Computed values

Compound; Space group; System; Theory; Result
LiTa(BO3)2; R-3; -; HSE06; E_form -2.61 eV/atom
V2SiTe4; #2; -; r2SCAN+rVV10; "G-modulus 25 GPa; elastic modulus 60 GPa"
ScSiSb; #129; (001) surface plane; r2SCAN; work function 4.87 eV
Mg2TmSbN4; #13; -; r2SCAN+rVV10; "crystallographic density Dx 7.21 g cm⁻³; formation energy ΔEcp relative to the most competing phases 29 meV per atom"
IrCo3; #12; (001) surface plane, slab: large; r2SCAN; O adsorption energy (r2SCAN) 0.36 eV
CrZnP2S6; #4; -; r2SCAN+rVV10; "largest atom-resolved magnetic moment 3.37 μ_B; volume magnetization μ0M 0.00 T; lowest energy among non-FM spin configurations, referenced to FM -4.8 meV per magnetic atom"
Au3LaBa; #63; (101) surface plane; r2SCAN; surface energy per unit area 0.68 J/m2
Sn4Sc18N17; #164; -; r2SCAN+rVV10; net magnetic moment μ 0.00 Bohr magnetons per atom